Simulation summary

ordered In0.5Ga0.5Br (P21/m) was studied in r²SCAN+rVV10, where its hole effective mass along the b axis equals 0.18 m_e, its hole mass 8° off the c-axis equals 0.41 m_e and its m_h* (8° from a*) equals 0.81 m_e.

Within r²SCAN+rVV10, C6H4Cu2N4S2 (P21/c) is found to have a m_h* (8° from a) of 0.97 m_e, a hole eff. mass (8° from ab-plane normal) of 2.5 m_e and a hole effective mass along the b axis of 8.4 m_e.

Ce3PuO8 (Cmmm) was studied in r²SCAN, where its c-axis hole mass m_h,c equals 2.9 m_e.

CoV3(PO4)4 (P1) was studied in r²SCAN+U, where its effective mass of holes in a direction inclined at 2° to [110] equals 3.4 m_e and its effective mass of holes in a direction inclined at 13° to [1−10] equals 11 m_e.

Cs2CrTiS4 (Fddd) was studied in r²SCAN+rVV10, where its m*_h,a equals 2.2 m_e and its hole effective mass along the b axis equals 31 m_e.

CsAmNb2O7 (Pmc21) was studied in r²SCAN, where its c-axis hole mass m_h,c equals 3.0 m_e and its hole effective mass along the b axis equals 12 m_e.

Tl3At2Br (Immm) was studied in r²SCAN+rVV10, where its hole effective mass along the b axis equals 0.29 m_e, its m*_h,a equals 0.50 m_e and its c-axis hole mass m_h,c equals 0.51 m_e.

Within r²SCAN+rVV10, Na2Sr5Cl12 (C2/m) is found to have a hole effective mass along the b axis of 0.81 m_e and a hole mass 5° off the c-axis of 43 m_e.

Within r²SCAN, CaCdP2O7 (P-1) is found to have a hole eff. mass (18° from ab-plane normal) of 3.2 m_e, a hole effective mass m_h* at 21° from [010] of 4.1 m_e and an effective mass of holes in a direction inclined at 22° to [1−11] of 13 m_e.

Cs3WCl2F6 (C2/m) was studied in r²SCAN+U, where its c-axis hole mass m_h,c equals 42 m_e.

La5MgIr3O16 (P-1) was studied in r²SCAN, where its hole effective mass m_h* at 15° from [010] equals 4.6 m_e, its m_h* (13° from a) equals 6.1 m_e and its hole eff. mass (3° from ab-plane normal) equals 40 m_e.

Within r²SCAN+U, MgVF6 (P-1) is found to have a hole mass 21° off the c-axis of 11 m_e, an effective mass of holes in a direction inclined at 20° to [1−10] of 22 m_e and an effective mass of holes in a direction inclined at 9° to [11−1] of 38 m_e.

FrHgF4 (C2/c) was studied in r²SCAN, where its hole effective mass along the b axis equals 4.3 m_e, its c-axis hole mass m_h,c equals 4.7 m_e and its m_h* normal to the bc plane equals 10 m_e.

Within r²SCAN+rVV10, C6H10N4O4 (P-1) is found to have a hole effective mass m_h* at 15° from [010] of 5.2 m_e and a m_h* (7° from a) of 15 m_e.

Within r²SCAN+rVV10, Na3Tb2SbTe6 (C2/m) is found to have a m_h* (7° from a) of 0.61 m_e, a hole effective mass along the b axis of 0.92 m_e and a hole eff. mass (7° from ab-plane normal) of 3.1 m_e.

Within r²SCAN+rVV10, MnAt2 (P-3m1) is found to have an in-plane (ab) hole effective mass of 0.92 m_e and a c-axis hole mass m_h,c of 1.4 m_e.